DFT results

Crystal; Space group; Case; Functional; Remark; Result
the reaction SiH3SiH2SiH2* → SiH2SiH2* + SiH3* on Ni-terminated δ-Ni2Si(100) (axes b < a < c); -; -; r²SCAN+rVV10//rev-vdW-DF2; "the same calculation in rev-vdW-DF2 missed its lab check; an adsorbate has partly split; an earlier saddle may be higher"; forward activation barrier from the adsorbed reactant 0.11 eV
Ru; P63/mmc, #194; constant hydrostatic P = 8 GPa, tension ∥ [2-1-10], other σij relaxed, σ and ε referenced to the state under P alone; PBEsol; not checked against measurements; "ideal tensile strength (ITS, first local maximum in true stress) 35.0 GPa; ε_eng at peak tensile stress 12.5 %"
N_O defect in a-Ga-Zn-O (Ga/Zn = 5/1); -; O site, originally CN = 3 with r(O–Ga) = 1.83, 1.86, 1.93 Å, EC − EF = 0, w.r.t. ½N2 and ½O2; HSE06 (relaxed in HSE06); "a learned potential made the glass; not checked against measurements, and a related check on crystals missed; one site in one model"; "formation energy in charge state +1 5.97 eV; formation energy in charge state 0 4.34 eV"
α-Al2O3; -; nearest-neighbor Cl(O)–H(i) pair, charge +1, spin 1/2, about C1 symmetry, nucleus: Al with 5 O at 1.78 to 2.04 Å, 1 H at 1.83 Å and 1 Cl at 2.26 Å, 1.83 Å from the atom with the most spin; DD-PBE0 on HSE06 geometries; this charge is never the stable one; "e²qQ/h of ²⁷Al -4.65 MHz; N↑ − N↓ in the atom's Voronoi cell 0.009 electrons"
dissociative electron attachment to gas-phase RhF2Cl yielding RhFCl⁻ + F; -; -; ωB97M-V//ωB97X-D3(BJ); not checked against measurements; thermochemical threshold at 0 K -0.20 eV
the reaction SiClI3* → SiI3* + Cl* on Si-terminated C54-TiSi2(111); -; -; optB88-vdW//rev-vdW-DF2; not checked against measurements; reaction energy with each species adsorbed separately -0.89 eV
zinc blende Ge0.5Si0.5; -; As(i) center; r2SCAN; -; "nearest-neighbour distance dNN of As (neighbour: Ge), charge +1 2.42 Å; nearest-neighbour distance dNN of As (neighbour: Ge), charge 0 2.33 Å; nearest-neighbour distance dNN of As (neighbour: Si), charge -1 2.21 Å"
(101)-oriented Rh2Si surface; Pnma, #62; outer planes as cut: Si/Si/Rh/Rh at depths of 0.0/1.0/1.3/1.5 Å, axes: 5.5 × 3.9 × 7.4 Å; RPBE//rev-vdW-DF2; not checked against measurements; electron work function 4.6 eV
an extra Ir atom in amorphous Ru70Ta30; -; relaxed from the largest voids, mean over sites; RPBE on r²SCAN geometries; "not checked against measurements; a learned potential made the glass"; "E_sol (ref. bulk Ir) -0.36 eV; E_sol at the TS of the minimum-barrier hop (vs. bulk Ir) 1.46 eV"
fluorinated silicate glass (SiOF) containing 7 at.% F (Si36F8O68 cell); -; reaction Si-F + HBr → Si-Br + HF of one molecule with one Si-F bond, at one 1.58 Å bond picked as typical, with the attacked Si bonded to F at 1.58, O at 1.60, O at 1.60 and O at 1.63 Å, and the leaving F to 1 Si, with the molecule beside it, before it reacts; r²SCAN+rVV10; the glass is a bond-switching model; "internuclear distance r between the attacked silicon and the leaving fluorine 1.59 Å; interatomic distance from the attacked Si center to the Br of the reacting molecule 4.12 Å; interatomic distance between the reacting molecule's Br and the migrating H 1.43 Å; distance between the leaving-group fluorine and the transferring hydrogen 1.97 Å"
amorphous In-Ga-Zn-O (In:Ga:Zn = 2:1:1); -; "O atom (bonded to 2 In and 1 Zn; 3.39 Å from the defect) at an O vacancy (charge 0; the missing O was bonded to 4 In; nearest metals In at 1.7 Å, In at 1.9 Å, In at 2.4 Å, In at 2.7 Å and In at 3.6 Å)"; LAK on r²SCAN geometries; "such values missed their lab check; a learned potential made the glass"; ¹⁷O NMR quadrupolar coupling parameter C_Q -3.18 MHz
gas-phase dissociative ionization e⁻ + ZrF4(py) → ZrF3(py)⁺ + F + 2 e⁻; -; py: pyridine; ωB97M-V//ωB97X-D3(BJ); not checked against measurements; thermochemical threshold at 0 K 12.15 eV
bare Rh(111); -; Ta atom (bonded to 5 Cl, and to 3 Rh of the surface) of intact adsorbed TaCl5, coverage 1.01 per nm²; r²SCAN+rVV10; -; "d_min(Ta–Cl) 2.36 Å; distance from Ta to its farthest bonded Cl neighbor 2.60 Å; length of the shortest bond from tantalum to surface rhodium 2.45 Å; maximum bond length r_max(Ta–Rh_surf) 2.82 Å; height above the topmost non-hydrogen atom of the adsorbate-free surface 2.2 Å"
non-crystalline Si3N4 with 4.3 surface NH2 and 4.3 surface NH per square nanometer; -; "reaction [C4H10O3Si]H* + Ru(EtCp)2 → [C4H10O3Si]Ru(EtCp)* + EtCpH (Ru(EtCp)2 = bis(ethylcyclopentadienyl)ruthenium) at a full inhibitor layer of butyltrihydroxysilane (bound by Si(nBu)(OH)3 + NH2* → SiC4H11O3* + NH3; 3.4 per nm²), lateral cell area: 1.16 nm²"; r²SCAN+rVV10; "not checked against measurements; its edge-sharing tetrahedra may be unusually reactive; one patch of a glass that a learned potential made; the slab has a lower form"; "transition-state energy relative to the separated reactants 2.16 eV; transition-state energy relative to the adsorbed state 3.12 eV; reaction energy before product desorption, relative to the separated reactants 1.48 eV; overall reaction energy, separated reactants to separated products 2.31 eV"
cubic diamond (C); -; interstitial Cl diffusion, path: the lowest for long-range travel, charge -1; HSE06; "a change of spin could lower the barrier; the same calculation in r2SCAN missed its lab check"; "lowest eigenvalue of the saddle-point elastic dipole tensor relative to the orientation-averaged ground state (positive for lattice expansion) -19.4 eV; intermediate principal value of the saddle-point elastic dipole tensor relative to the orientation-averaged ground state (positive = expansive) 14.2 eV; largest principal value of the saddle-point elastic dipole tensor relative to the orientationally averaged ground-state dipole tensor (positive for lattice expansion) 16.9 eV"
an isolated pair of neutral Mg and Kr atoms; -; lowest electronic state found, head-on collision, by centre-of-mass energy; scalar-relativistic ωB97M-V; not checked against measurements; "minimum approach distance at an energy of 1000 eV 0.4825 Å; minimum approach distance at an energy of 3000 eV 0.3153 Å"